DFT results

wet-etch step in which aqueous H2O2 breaks the Ge-O bond of the SiGe cluster model GeH(SiH3)2-OH while keeping its own O-O bond, extra explicit H2O: 3, etchant: 1 mol/L, pathway: direct, no adduct
functional: ωB97M-V/SMD//B3LYP-D4
remark: this method missed its lab check
Gibbs energy of the reactant complex relative to the separated reactants (25 °C): 24.8 kJ/mol
Gibbs energy of the transition state relative to the separated reactants (Ge-O forms, Ge-O breaks and 4 H transfers, 25 °C): 87.7 kJ/mol
Gibbs energy of the product complex relative to the separated reactants (25 °C): 19.4 kJ/mol

AlRh (#221), sulfur interstitial, most favorable position, S surrounded by 2 Al and 4 Rh atoms, with respect to S in gaseous S2
functional: r²SCAN
remark: not checked against measurements; the small cell strains the interstitial, raising its energy
solution energy (without zero-point energy): 5.13 eV
solution energy (with zero-point energy): 5.18 eV

rutile MgF2, tungsten interstitial
functional: r²SCAN with HSE06 band edges
remark: a lower state may be missing; a charge may not be stable; a further charge may be stable
lowest stable charge: -2 e

amorphous mixed oxide of indium, gallium and zinc in the atomic proportions 2:3:1, O atom (bonded to 1 In and 2 Ga; 3.07 Å from the defect) at interstitial H (charge +1; as a hydroxyl; nearest metals Ga at 2.5 Å, In at 2.7 Å, In at 2.9 Å, Zn at 3.1 Å and Ga at 3.1 Å)
functional: HSE06 on r²SCAN geometries
remark: such values missed their lab check; a learned potential made the glass
quadrupole coupling C_Q of ¹⁷O: 6.41 MHz

substrate-free HfO2 film 8 cation layers thick, cut parallel to the (112) plane of the tetragonal P42/nmc crystal, Miller indices refer to a 3.6 × 3.6 × 5.2 Å cell, 2 O per 36 Å² cell on each surface replaced by 2 F each
functional: LDA on r²SCAN+rVV10 geometries
remark: not checked against measurements; the bare film is only metastable; it may have no barrier to the lower form; only metastable
energy change from the bare film (per O replaced by 2 F, taking up HF and giving off H2O, negative if favorable): -2.728 eV

monoclinic ZrO2 (#14), complex of nitrogen at the oxygen position and chlorine at the oxygen position, charge +3, spin 1/2, on the O site with 3 Zr at a mean 2.09 Å and the O site with 3 Zr at a mean 2.09 Å, about C1 symmetry, nucleus: O with 1 N at 1.37 Å and 3 Zr at 2.26 to 2.29 Å, 1.37 Å from the atom with the most spin
functional: PBEsol on HSE06 geometries
isotropic ¹⁷O hyperfine coupling a: -6.26 MHz
axial ¹⁷O hyperfine coupling b (A∥ = a + 2b): -24.9 MHz
quadrupole coupling eQVzz/h of ¹⁷O: -10.2 MHz
net spin on the atom (in its Voronoi cell): 0.147 electrons

wurtzite GaN with Ca on 16.7% of the cation sites and Zr on 16.7% of the cation sites, (0001) film at +2% biaxial strain, one quasi-random Ga32Ca8Zr8N48 cell, single domain
functional: r²SCAN
remark: the same calculation in r2SCAN+rVV10 missed its lab check
piezoelectric constant d33,f of a clamped film (along its normal): 9.79 pm/V

amorphous gallium-zinc oxide (1:2 Ga:Zn), Zn atom (bonded to 4 O; 3.00 Å from the defect) at interstitial H (charge +1; as a hydroxyl; nearest metals Ga at 2.5 Å, Zn at 2.6 Å, Zn at 2.7 Å, Ga at 2.8 Å and Zn at 3.0 Å)
functional: HSE06 on r²SCAN geometries
remark: such values missed their lab check; a learned potential made the glass; includes a lasting rearrangement of the glass
quadrupole coupling C_Q of ⁶⁷Zn: 22.1 MHz

Si-terminated bare CoSi2(111) surface (outermost trilayer Si-Co-Si), O atom (bonded to W, and to Si of the surface) of intact adsorbed WOCl4, adsorbate coverage of 0.91 per nm²
functional: PBEsol ΔSCF on r²SCAN+rVV10 geometries
remark: not checked against measurements; partly dissociated, with a bond stretched by over 18%; at best metastable, as a reacted form is lower
core-level O 1s binding-energy shift (relative to O bonded to W in gaseous WOCl4, after adding the adsorbate-free surface's work function): -2.67 eV

substitutional Cu on an Ga site with added H near the amorphous HfO2/amorphous InGaZnO4 interface, within non-crystalline InGaZnO4, 3.1 Å from interface no. 1
functional: r²SCAN
remark: one site in one model; the glass itself may hold the carrier; not checked against measurements
transition level above valence band of amorphous InGaZnO4 (+1/0): 0.60 eV

amorphous InGaZnO4 of low density (4.75 g/cm³), In atom (bonded to 5 O and 1 H; to 5 O without the defect; 2.25 Å from the defect) at an O vacancy with one H 4.1 Å away (charge +1; as H on metal; the missing O was bonded to 2 Ga and 1 Zn; the metals nearest to the vacant site are Zn at 2.0 Å, Ga at 2.5 Å, Ga at 3.3 Å, In at 3.6 Å and In at 3.7 Å)
functional: r²SCAN
remark: such values missed their lab check, which had only other elements; a learned potential made the glass; includes a lasting rearrangement of the glass
quadrupole coupling C_Q of ¹¹⁵In: 147 MHz
field-gradient asymmetry η: 0.78

gas-phase protolysis MnCp2 + CH3C(O)OH → Mn(CH3C(O)O)Cp + CpH
functional: ωB97M-V//ωB97X-D3(BJ)
remark: this method missed its lab check on transition metals' reaction enthalpies; a ground state's spin is unsure
reaction enthalpy at 298 K: -32.1 kJ/mol
Gibbs energy of reaction at 100 °C and 1 bar: -36.9 kJ/mol
Gibbs energy of reaction at 200 °C and 1 bar: -38.2 kJ/mol
Gibbs energy of reaction at 300 °C and 1 bar: -39.4 kJ/mol
Gibbs energy of reaction at 400 °C and 1 bar: -40.6 kJ/mol

oxygen vacancy complexed with fluorine in the vicinity of the interface of amorphous Al2O3 with bixbyite-type In2O3(001), within non-crystalline Al2O3, 0.0 Å from interface no. 2
functional: r²SCAN
remark: one site in one model; includes a wider rearrangement of the stack; a lower structure may be missing; not checked against measurements
binding energy (positive if bound) relative to interstitial F 5.2 Å into the amorphous Al2O3 (Fermi level at the VBM of bixbyite In2O3): 2.55 eV
binding energy (positive if bound) relative to interstitial F 5.2 Å into the amorphous Al2O3 (Fermi level at mid-gap of bixbyite In2O3): 2.55 eV
binding energy (positive if bound) relative to interstitial F 5.2 Å into the amorphous Al2O3 (Fermi level at the CBM of bixbyite In2O3): 2.55 eV

nitrided SiO2/Si(001), Si atom (bonded to 1 Cl at 2.06 Å and 3 Si at 2.34 to 2.39 Å; bonded to the added Cl; 1.4 Å into the Si from the interface) at a Si dangling bond (backed by three Si) with added Cl (charge 0; 0.4 Å into the Si from the interface) in a stack
functional: PBEsol ΔSCF on HSE06 geometries
remark: atoms' shifts narrowly missed their lab check; one small model of the interface; the frozen core made Si's shifts 12% too large in test molecules
core-level Si 2p binding-energy shift (relative to the mean line inside the Si without the defect): 0.77 eV
initial-state part of the Si 2p shift (relative to the mean line inside the Si without the defect): 0.56 eV
final-state (screening) part of the Si 2p shift (relative to the mean line inside the Si without the defect): 0.21 eV

borosilicate glass with four B to 15 Si (modelled as Si30B8O72), reaction B-O + HCl → B-Cl + H-O of one molecule with one B-O bond, at one 1.37 Å bond picked for a low transition state, with the attacked B bonded to 3 O, and the leaving O to 1 B and 1 Si at an angle of 130° to the bond, at the transition state
functional: r²SCAN+rVV10
remark: the glass is a bond-switching model; the attacked bond doesn't fully break
imaginary wavenumber with the rest of the glass held still: 462 cm-1
distance from the attacked B to the leaving O: 1.51 Å
distance from the attacked B to the molecule's Cl: 2.36 Å
distance from the molecule's Cl to the transferred H: 1.72 Å
distance from the leaving O to the transferred H: 1.09 Å

second transition state (TS2) of neutral aqueous hydrolysis of the Si–N bond in the Si3N4 cluster model Si(NH2)3–NH2, 4 further explicit waters, in pure water, associative path; at this point: Si-N breaks
functional: B3LYP-D4/C-PCM
Si-N distance (bond to the leaving group): 2.528 Å
magnitude of the imaginary frequency: 133 cm-1